MnP-type palladium monogermanide (space group Pnma), (0 0 1) surface plane, 9.3 Å thin film / DFT (PBE) (remark: doubtful: it includes the strain energy of another functional's geometry) / surface energy per unit area: 1.19 J/m2
rocksalt hafnium monocarbide, (0 0 1) surface plane, 7.0 Å thin film / PET-MAD-S 1.6 (machine-learned potential) / surface energy per unit area: 1.87 J/m2; vs experiment: HfC (phase not stated): mean surface energy = 2.13 J/m² (1723 K, multiphase equilibrium)
HfO2 (space group Pca21), (100) surface, 5.3 Å film / PET-MAD-S 1.6 (machine-learned potential) / surface energy per unit area: 1.41 J/m2
Ge2N2O (space group Cmc21), (0 1 0) surface plane, 11.6 Å thin film / DFT (PBEsol) / surface energy per unit area: 1.62 J/m2
orthorhombic magnesium silicon nitride, (0 1 0) surface plane, 6.5 Å thin film / DFT (PBE) / surface energy per unit area: 1.91 J/m2
Mo (molybdenum) (space group Im-3m), (1 1 1) surface plane, 9.9 Å thin film / DFT (PBE) (remark: doubtful: it includes the strain energy of another functional's geometry) / surface energy per unit area: 3.00 J/m2; vs experiment: Mo (bcc, Im-3m): mean surface energy = 2.2 J/m²
InYN2 (space group P4/mmm), (1 1 0) surface plane, 7.2 Å thin film / PW91 (remark: doubtful: it includes the strain energy of another functional's geometry) / surface energy per unit area: 0.77 J/m2
ordered AlP0.5As0.5 (space group P3m1), (11-20) surface plane, 7.8 Å thin film / SevenNet-l3i5 (machine-learned potential) / surface energy per unit area: 0.73 J/m2